Calculated properties

At the rev-vdW-DF2//r2SCAN+rVV10 level, the reaction O-Ni(iPr-amd)* + H2S → O-Ni(SH)* + HiPr-amd (co-reactant's ligand exchange; following O-H* + Ni(iPr-amd)2 → O-Ni(iPr-amd)* + HiPr-amd; the grafted Ni is bonded to one O and one OH of the surface; iPr-amd = N,N'-diisopropylacetamidinato) on alpha-cristobalite SiO2 (101) surface, single silanol coverage 4.9 /nm² (1.63 nm² slab cell) (remark: r2SCAN+rVV10 missed its lab check on barriers; a lower path may exist; a spin crossing wasn't calculated; the reference surface isn't in its lowest form; the reference surface relaxed to a lower form) shows an activation barrier (from the adsorbed state) of 0.91 eV, a transition-state energy (relative to the separated reactants) of 0.19 eV, a reverse barrier (from the adsorbed products) of 0.95 eV and an overall barrier (largest rise from any state to a later one, desorption included) of 1.43 eV.